| Compound | Space group | Case | observed | Method | Remark | Result |
|---|---|---|---|---|---|---|
| Pd | Fm-3m | - | density 12 g/cm³ (at STP), a = 3.89 Å (fcc) | PBE | - | density ρ 11.56 g cm⁻³; mean nearest-neighbor separation 2.786 angstrom; lattice parameter a 3.939 angstrom; mean interatomic distance between palladium and its 12 nearest neighbouring atoms 2.786 angstrom |
| trigonal Cd₂AsCl | P3m1 | - | - | r2SCAN | - | calculated energy band gap 0.00 eV |
| rock-salt CsCl | Fm-3m | - | CsCl (II): formation enthalpy -433 kJ/mol (298 K) | PET-OMAD-S (machine-learned potential) | - | formation energy -2.01 eV/atom |
| GaAlBiSb | P3m1 | 2 + 2 superlattice | - | r2SCAN+D4 | - | calculated energy band gap 0.00 eV |
| rhombohedral ZnHgSeS | R3m | 1/1 superlattice | - | PBE | doubtful | elastic stiffness constant C44 17.87 GPa; polycrystalline Poisson's ratio ν (Hill average) 0.338; longitudinal sound speed in the polycrystalline material 3.487 km/s; v_t (polycrystal) 1.726 km/s; θ_D from elastic constants 196.8 K |
| CaCl2 | - | sheet | - | PBEsol+D3(BJ) | - | IP 8.23 eV |
| monoclinic Cd₂ZnMgO₄ | Cm | 1/1 superlattice | - | PBE | - | conduction-band effective mass 0.13 m_e |
| hexagonal MoTaN₂ | P6̄m2 | - | - | PET-OMat-S (machine-learned potential) | - | G_VRH 184.1 GPa; E_Hill 470.5 GPa; elastic stiffness constant C11 601.5 GPa; elastic stiffness constant C12 211.5 GPa; elastic stiffness constant C13 222.0 GPa; elastic stiffness constant C33 673.3 GPa |
| Sn2Pb2Se2TeS | P4/mmm | 2 + 2 superlattice | - | SCAN | doubtful: it includes the strain energy of another functional's geometry | formation energy -0.40 eV/atom |
| MoSTe | - | sheet, two layers, parallel, S over a hollow | - | optB88-vdW | doubtful | work function Φ 3.64 eV |
| Hf₂N₂IBr | - | 2D slab | - | r2SCAN+rVV10 | doubtful | IP 5.59 eV |
| MoTe2 | - | sheet | - | LDA | - | IP 5.15 eV |
| MoRu2Co | P-6m2 | - | - | MACE-MPA-0 (machine-learned potential) | - | V/N 13.6 Å³/atom |
| trigonal HgZnSTe | P3m1 | - | - | PBEsol+D3 | doubtful: it includes the strain energy of another functional's geometry | formation energy -0.35 eV/atom |
| cobalt chloride | - | 2D slab, two monolayers in the same orientation, chlorine above chlorine | - | LDA | - | magnetic moment per atom 1.00 μB/atom |
| tetragonal GeSi₂ | I4₁/amd | - | - | PBE | - | G_VRH 57.65 GPa; E_Hill 139.3 GPa; elastic stiffness constant C11 164.6 GPa; elastic stiffness constant C12 24.53 GPa; elastic stiffness constant C13 50.36 GPa; elastic stiffness constant C33 137.0 GPa |
| WSeTe | - | sheet, two layers, turned 180°, Te over a hollow | - | PBE+D3(BJ) | doubtful | EA 4.34 eV |
| monoclinic MgSnSiGeN₄ | Cm | 1/1 superlattice | - | r2SCAN | - | mean interatomic distance between germanium and its 4 nearest neighbouring atoms 1.862 angstrom; mean interatomic distance between silicon and its 4 nearest neighbouring atoms 1.745 angstrom |
| tetragonal PtNiZr₂Ge₂ | P4̄m2 | 2/2 superlattice | - | PBEsol | - | calculated energy band gap 0.60 eV |
| monoclinic AlGa₃P₂SbAs | Pm | 2/2 superlattice | - | r2SCAN | - | reciprocal of the direction-averaged inverse hole effective mass 0.228 m_e |
| tetragonal Cu₄Ag₂NiCo | P4/mmm | 1/1 superlattice | - | PBEsol | not the ground state | magnetic moment per atom 0.19 μB/atom |
| Ti4Al2BiSb | Pmmm | 1 + 1 superlattice | - | PBE | - | density of states N(E) averaged over approximately E_F ± 0.4 eV 0.844 states/eV per atom |
| orthorhombic hafnium silicate | Cmmm | - | - | PBE | - | reciprocal of the direction-averaged inverse hole effective mass 1.743 m_e |
| tetragonal Cu₂Li₄GeSb | P4̄m2 | 1/1 superlattice | - | MACE-MPA-0 (machine-learned potential) | - | V/N 14.6 Å³/atom |
| rhombohedral Ag₄Pt | R3̄m | - | - | PET-OMat-S (machine-learned potential) | - | elastic stiffness constant C44 22.75 GPa; frequency of the highest optical mode at Γ in the computed cell 162.4 cm-1; polycrystalline Poisson's ratio ν (Hill average) 0.363; longitudinal sound speed in the polycrystalline material 3.595 km/s; v_t (polycrystal) 1.668 km/s; θ_D from elastic constants 217.0 K |
| monoclinic FeMgS₂O₈ | C2/m | 1/1 superlattice | - | TPSS | - | highest spin moment of any atom 3.621 Bohr magnetons |
| AlInCdS₄ | - | 2D slab | - | PBE+D3(BJ) | doubtful | EA 4.13 eV |
| monoclinic Zn₂Hg₂Cd₂Se₃S₃ | Pm | 1/1 superlattice | - | PET-OMat-S (machine-learned potential) | - | G_VRH 18.32 GPa; E_Hill 48.98 GPa |
| PtSe2 | - | sheet | - | HSE06 | - | calculated minimum vertical band gap 2.259 eV |
| ordered In₀.₅Ga₀.₅Te | - | 2D slab, bilayer, 180° twist, Te above a hollow site | - | r2SCAN+D3(BJ) | - | calculated energy band gap 1.09 eV |
| RbAu3PBr | P3m1 | - | - | AM05 | doubtful: the gap is so narrow that the bands may be inverted | conduction-band effective mass 0.16 m_e |
| ScSbTe3 | - | sheet, two layers, parallel, Te over Sb | - | r2SCAN+D3(BJ) | - | lattice parameter a 4.204 angstrom; mean nearest-neighbor separation 2.932 angstrom; thickness between the outermost atoms 17.53 angstrom; vertical separation of the two layer centers 10.43 angstrom |